Q: What does GGA-PBEsol give for Zr5MoSi4 (space group P4/m)?
A: The C33 is 226.0 GPa, the C44 is 126.2 GPa, the Voigt-Reuss-Hill Poisson ratio ν_VRH is 0.227, the longitudinal acoustic velocity (polycrystalline average) is 6.853 km/s, the transverse wave speed cT in a polycrystalline solid is 4.074 km/s and the Debye temperature (elastic) is 517.7 K.

Task: estimate the GGA-PBEsol result for Hf7Ir intermetallic (space group I4/mmm).
Answer: C33 162.4 GPa, C44 54.44 GPa, Voigt-Reuss-Hill Poisson ratio ν_VRH 0.338, longitudinal acoustic velocity (polycrystalline average) 3.562 km/s, transverse wave speed cT in a polycrystalline solid 1.763 km/s and Debye temperature (elastic) 217.2 K

Task: estimate the GGA-PBEsol result for Mg2Y3Lu (space group P4/mmm).
Answer: C33 46.00 GPa, C44 38.57 GPa, Voigt-Reuss-Hill Poisson ratio ν_VRH 0.286, longitudinal acoustic velocity (polycrystalline average) 3.795 km/s, transverse wave speed cT in a polycrystalline solid 2.078 km/s and Debye temperature (elastic) 228.5 K

Q: What does HSE06 give for MgTiPt6 intermetallic (space group P4/mmm)?
A: The C33 is 334.0 GPa, the C44 is 124.3 GPa, the Voigt-Reuss-Hill Poisson ratio ν_VRH is 0.307, the longitudinal acoustic velocity (polycrystalline average) is 4.633 km/s, the transverse wave speed cT in a polycrystalline solid is 2.443 km/s and the Debye temperature (elastic) is 330.2 K.

Q: What does HSE06 give for TiIrRhPb (space group I-4m2)?
A: The C33 is 364.3 GPa, the C44 is 78.89 GPa, the Voigt-Reuss-Hill Poisson ratio ν_VRH is 0.322, the longitudinal acoustic velocity (polycrystalline average) is 4.786 km/s, the transverse wave speed cT in a polycrystalline solid is 2.452 km/s and the Debye temperature (elastic) is 324.2 K.

Task: estimate the GGA-PBEsol result for the vanadium tungsten niobium silicide VW2NbSi8 (space group P4/mmm).
Answer: C33 486.6 GPa, C44 211.3 GPa, Voigt-Reuss-Hill Poisson ratio ν_VRH 0.176, longitudinal acoustic velocity (polycrystalline average) 7.574 km/s, transverse wave speed cT in a polycrystalline solid 4.750 km/s and Debye temperature (elastic) 655.3 K

Q: What does GGA-PBEsol give for the gold silver fluoride AuAgF6 (space group R-3)?
A: The C33 is 31.22 GPa, the C44 is 10.04 GPa, the Voigt-Reuss-Hill Poisson ratio ν_VRH is 0.279, the longitudinal acoustic velocity (polycrystalline average) is 2.187 km/s, the transverse wave speed cT in a polycrystalline solid is 1.211 km/s and the Debye temperature (elastic) is 156.7 K.

Q: What does GGA-PBEsol give for the cobalt molybdenum silicide Co2MoSi3 (space group P-4m2)?
A: The C33 is 351.6 GPa, the C44 is 99.11 GPa, the Voigt-Reuss-Hill Poisson ratio ν_VRH is 0.285, the longitudinal acoustic velocity (polycrystalline average) is 7.493 km/s, the transverse wave speed cT in a polycrystalline solid is 4.111 km/s and the Debye temperature (elastic) is 576.6 K.